Calculated properties

Task: estimate the PBE0-D3(BJ)/SMD//B3LYP-D4 with 12 explicit outer waters result for [Cr(C$_{2}$H$_{7}$O$_{7}$P$_{2}$)(H$_{2}$O)$_{5}$]²⁺ = [Cr(C$_{2}$H$_{6}$O$_{7}$P$_{2}$)(H$_{2}$O)$_{4}$]⁺ + H$_{2}$O + H⁺ (aqueous) (ligand, in any protonation state: 1-hydroxyethane-1,1-diphosphonate) (remark: the same calculation in ωB97M-V/SMD missed its lab check; the method's mean absolute error on like measurements is 2.2 log units).
Answer: pKa at 25 °C -2.8

Q: What does ωB97M-V/SMD//B3LYP-D4 with 12 explicit outer waters plus a DLPNO-CCSD(T) correction found without them give for the dissociation of [Au(C$_{3}$H$_{4}$N$_{2}$)(H$_{2}$O)$_{3}$]³⁺ into [Au(C$_{3}$H$_{4}$N$_{2}$)(OH)(H$_{2}$O)$_{2}$]²⁺ and H⁺ in water (ligand, in any protonation state: imidazole) (remark: the same calculation in ωB97M-V/SMD missed its lab check; the method's mean absolute error on like measurements is 1.9 log units)?
A: The pKa at 25 °C is -4.6.

Q: What does LC-ωPBE-D3(BJ)/SMD//B3LYP-D4 with no outer waters and a literature proton hydration energy give for the ionization of [Sn(C$_{2}$O$_{4}$)(OH)$_{2}$(H$_{2}$O)$_{2}$] in water to its conjugate base [Sn(C$_{2}$O$_{4}$)(OH)$_{3}$(H$_{2}$O)]⁻ and H⁺ (ligand, in any protonation state: oxalate) (remark: the same calculation in ωB97M-V/SMD missed its lab check; the method's mean absolute error on like measurements is 4.1 log units)?
A: The pKa at 25 °C is 0.7.

Q: What does ωB97M-V/SMD//B3LYP-D4 with no outer waters and a literature proton hydration energy give for the reaction [WOF(OH)$_{2}$(H$_{2}$O)$_{2}$](aq) ⇌ [WOF(OH)$_{3}$]⁻(aq) + H$_{2}$O + H⁺(aq) (remark: this method missed its lab check; the method's mean absolute error on like measurements is 4.1 log units)?
A: The pKa at 25 °C is -0.4 and the standard Gibbs energy of reaction at 25 °C is -2.4 kJ/mol.

Task: estimate the LC-ωPBE-D3(BJ)/SMD//B3LYP-D4 with no outer waters and a literature proton hydration energy result for the dissociation of [Fe(C$_{3}$H$_{4}$N$_{2}$)$_{2}$(H$_{2}$O)$_{4}$]³⁺ into [Fe(C$_{3}$H$_{4}$N$_{2}$)$_{2}$(OH)(H$_{2}$O)$_{3}$]²⁺ and H⁺ in water (ligand, in any protonation state: pyrazole) (remark: the same calculation in ωB97M-V/SMD missed its lab check; the method's mean absolute error on like measurements is 4.1 log units).
Answer: pKa at 25 °C -4.8

Q: What does ωB97M-V/SMD//B3LYP-D4 with 12 explicit outer waters plus a DLPNO-CCSD(T) correction found without them give for H⁺ release in aqueous medium ([B(H$_{3}$SiO$_{4}$)(OH)$_{2}$] + H$_{2}$O ⇄ [B(H$_{3}$SiO$_{4}$)(OH)$_{3}$]⁻ + H⁺) (ligand, in any protonation state: silicate) (remark: the same calculation in ωB97M-V/SMD missed its lab check; the method's mean absolute error on like measurements is 1.9 log units)?
A: The pKa at 25 °C is 7.6.

Q: What does LC-ωPBE-D3(BJ)/SMD//B3LYP-D4 with no outer waters and a literature proton hydration energy give for [Sc(C$_{2}$H$_{7}$O$_{7}$P$_{2}$)(H$_{2}$O)$_{6}$]²⁺ = [Sc(C$_{2}$H$_{6}$O$_{7}$P$_{2}$)(H$_{2}$O)$_{5}$]⁺ + H$_{2}$O + H⁺ (aqueous) (ligand, in any protonation state: 1-hydroxyethane-1,1-diphosphonate) (remark: the same calculation in ωB97M-V/SMD missed its lab check; the method's mean absolute error on like measurements is 4.1 log units)?
A: The pKa at 25 °C is -5.4.

Q: What does PBE0-D3(BJ)/SMD//B3LYP-D4 with no outer waters and a literature proton hydration energy give for [Sn(NH$_{3}$)(H$_{2}$O)$_{4}$]²⁺ = [Sn(NH$_{3}$)(OH)(H$_{2}$O)$_{2}$]⁺ + H$_{2}$O + H⁺ (aqueous) (remark: the same calculation in ωB97M-V/SMD missed its lab check; the method's mean absolute error on like measurements is 4.1 log units)?
A: The pKa at 25 °C is -0.2.

Q: What does ωB97M-V/SMD//B3LYP-D4 with no outer waters and a literature proton hydration energy give for the dissociation of [Zr(HPO$_{4}$)(H$_{2}$PO$_{4}$)(OH)(H$_{2}$O)$_{4}$] into [Zr(HPO$_{4}$)$_{2}$(OH)(H$_{2}$O)$_{2}$]⁻, H⁺ and 2 H$_{2}$O in water (ligand, in any protonation state: phosphate) (remark: this method missed its lab check; the method's mean absolute error on like measurements is 4.1 log units)?
A: The pKa at 25 °C is -2.2 and the standard Gibbs energy of reaction at 25 °C is -12.7 kJ/mol.

Task: estimate the ωB97M-V/SMD//B3LYP-D4 with no outer waters and a literature proton hydration energy result for the reaction [Sr(H$_{3}$SiO$_{4}$)(H$_{2}$O)$_{6}$]⁺ + H$_{2}$O = [Sr(H$_{3}$SiO$_{4}$)(OH)(H$_{2}$O)$_{6}$] + H⁺ in water (ligand, in any protonation state: silicate) (remark: this method missed its lab check; the method's mean absolute error on like measurements is 4.1 log units).
Answer: pKa at 25 °C 14.9 and standard Gibbs energy of reaction at 25 °C 84.9 kJ/mol

Q: What does PBE0-D3(BJ)/SMD//B3LYP-D4 with 12 explicit outer waters give for the reaction [Ag(C$_{2}$H$_{3}$O$_{2}$)(H$_{2}$O)$_{2}$](aq) ⇌ [Ag(C$_{2}$H$_{3}$O$_{2}$)(OH)]⁻(aq) + H$_{2}$O + H⁺(aq) (ligand, in any protonation state: acetate) (remark: the same calculation in ωB97M-V/SMD missed its lab check; the method's mean absolute error on like measurements is 2.2 log units)?
A: The pKa at 25 °C is 10.5.

Task: estimate the r2SCAN-D4/SMD//B3LYP-D4 with 12 explicit outer waters result for the reaction [Pb(C$_{2}$H$_{3}$O$_{2}$)(H$_{2}$O)$_{3}$]⁺ ⇌ [Pb(C$_{2}$H$_{3}$O$_{2}$)(OH)(H$_{2}$O)] + H$_{2}$O + H⁺ in aqueous solution (ligand, in any protonation state: acetate) (remark: the same calculation in ωB97M-V/SMD missed its lab check; the method's mean absolute error on like measurements is 2.6 log units).
Answer: pKa at 25 °C 4.6